Calculated properties

Q: What does r2SCAN give for ordered Cr2Se1.5S1.5 (R3, rhombohedral) (600 K)?
A: The 50% quantile of the κL-weighted phonon frequency distribution is 62 cm⁻¹ and the 90% quantile of the κL-weighted phonon frequency distribution is 124 cm⁻¹.

Q: What does r2SCAN+rVV10 give for KHg2O2I (P6222) (at 300 K)?
A: The 50% quantile of the κL-weighted phonon frequency distribution is 48 cm⁻¹ and the 90% quantile of the κL-weighted phonon frequency distribution is 179 cm⁻¹.

Q: What does r2SCAN+rVV10 give for InZnAsTe (R3m, rhombohedral) (600 K)?
A: The 50% quantile of the κL-weighted phonon frequency distribution is 33 cm⁻¹ and the 90% quantile of the κL-weighted phonon frequency distribution is 81 cm⁻¹.

Q: What does r2SCAN+U give for FeS2O6 (P-1, triclinic) (300 K)?
A: The 50% quantile of the κL-weighted phonon frequency distribution is 45 cm⁻¹ and the 90% quantile of the κL-weighted phonon frequency distribution is 126 cm⁻¹.

Task: estimate the r2SCAN+rVV10 result for In2ZnSe4 (P-42m, tetragonal) (600 K).
Answer: 50% quantile of the κL-weighted phonon frequency distribution 38 cm⁻¹ and 90% quantile of the κL-weighted phonon frequency distribution 72 cm⁻¹

Task: estimate the r2SCAN result for Hf2MgO5 (Cmcm, orthorhombic) (300 K).
Answer: 50% quantile of the κL-weighted phonon frequency distribution 49 cm⁻¹ and 90% quantile of the κL-weighted phonon frequency distribution 141 cm⁻¹

Q: What does r2SCAN+U give for VTaO4 (P2/c, monoclinic) (600 K)?
A: The 50% quantile of the κL-weighted phonon frequency distribution is 70 cm⁻¹ and the 90% quantile of the κL-weighted phonon frequency distribution is 288 cm⁻¹.

Q: What does r2SCAN give for PdSeO3 (Pnma) (at 600 K)?
A: The 50% quantile of the κL-weighted phonon frequency distribution is 52 cm⁻¹ and the 90% quantile of the κL-weighted phonon frequency distribution is 169 cm⁻¹.